First-principles data

Within PET-OMat-S (machine-learned potential), FeNiB2 in P21/m is found to have an enthalpy of formation of -0.32 eV per atom.